{"compound": "CrO8Sr4Ta", "space_group": "Cmmm, no. 65", "method": "r²SCAN+U", "formation energy [eV atom⁻¹]": -3.18}
{"compound": "monoclinic CsHO4S", "method": "r2SCAN", "one-dimensional rms displacement of Cs atoms at 0 K [Å]": 0.050, "one-dimensional rms displacement of H atoms at 0 K [Å]": 0.129, "one-dimensional rms displacement of S atoms at 0 K [Å]": 0.053, "one-dimensional rms displacement of O atoms at 0 K [Å]": 0.079}
{"compound": "Ba2Bi2O2Te3", "space_group": "C2/m, no. 12", "method": "r²SCAN+rVV10", "r.m.s. amplitude of vibration of barium parallel to the a axis at 298 K [Å]": 0.109, "b-axis RMS displacement of Ba at 298 K [Å]": 0.104, "r.m.s. amplitude of thermal vibration of Ba along the c-axis at T = 298 K [Å]": 0.109, "r.m.s. amplitude of vibration of bismuth parallel to the a axis at 298 K [Å]": 0.114, "b-axis RMS displacement of Bi at 298 K [Å]": 0.105, "r.m.s. amplitude of thermal vibration of Bi along the c-axis at T = 298 K [Å]": 0.100}
{"compound": "Ca3Ge5O14Zn", "space_group": "P321, no. 150", "method": "r2SCAN", "remark": "signs depend on the cell's orientation", "piezoelectric strain constant d11 [pC/N]": -2.4, "piezoelectric strain constant d14 [pC/N]": 4.2}
{"compound": "gamma′-GaSe", "space_group": "R-3m, no. 166", "system": "p-type carriers", "method": "HSE06+SOC", "thermopower S with 1e+18 carriers/cm³ at 300 K [μV/K]": 424, "thermopower S with 1e+19 carriers/cm³ at 300 K [μV/K]": 232, "thermopower S with 1e+20 carriers/cm³ at 300 K [μV/K]": 80, "thermopower S with 1e+21 carriers/cm³ at 300 K [μV/K]": 19}
{"compound": "PdAu15", "space_group": "P-6m2", "method": "r2SCAN", "remark": "without LO-TO splitting", "highest-frequency Γ mode without LO–TO splitting [cm^-1]": 156}
{"compound": "BO8P2RbZn", "space_group": "P-1, no. 2", "system": "p-type carriers", "method": "HSE06+SOC", "remark": "The holes are so heavy that they may hop rather than move in bands, which the calculation assumes", "thermopower S with 1e+18 carriers/cm³ at 900 K [μV/K]": 889, "thermopower S with 1e+19 carriers/cm³ at 900 K [μV/K]": 691, "thermopower S with 1e+20 carriers/cm³ at 900 K [μV/K]": 492, "thermopower S with 1e+21 carriers/cm³ at 900 K [μV/K]": 295}
{"compound": "β-O4SrU", "method": "r2SCAN", "r.m.s. amplitude of vibration of oxygen parallel to the a axis at 298 K [Å]": 0.102, "b-axis RMS displacement of O at 298 K [Å]": 0.117, "r.m.s. amplitude of thermal vibration of O along the c-axis at T = 298 K [Å]": 0.111}